r²SCAN run on Ru (P63/mmc), Ta-N pair (Ta on Ru's site and interstitial N), 96-site supercell, 2.05 Å apart, sharing 4 host neighbours, N beside 5 Ru (remark: not checked against measurements) finished: binding energy (positive for attraction) = 0.586 eV